Crystal & Symmetry & Case & Theory & Result \\
\hline
NaLiNb2O6 & R3 & - & optB88-vdW & electron effective mass 1.58 mₑ \\
Zn3S2Se & P3m1 & at 3 GPa & PBEsol+U & average volume per atom 18.7 Å^3/atom \\
ordered Zr0.5Ti0.5Cu & Amm2 & - & PBEsol & enthalpy of formation -0.07 eV/atom \\
BiSb3Se2Te4 & Cm & +2.25% uniaxial strain along [010], other dimensions held & PBE+D3(BJ) & average distance from each atom to its closest neighbor 2.965 angstrom; shortest center-to-vertex distance in the Sb coordination polyhedron 2.795 angstrom; longest Sb–X distance (X = first-shell neighbor) 3.136 angstrom \\